ordered MgGe2TeS0.5Se1.5 [Cm] by PBEsol (remark: doubtful: the cell and its end members may not have kept one structure) → mixing energy relative to Mg2Ge4S3Se3 and Mg2Ge4Te3Se3 in the Cm structure -6.214 meV/atom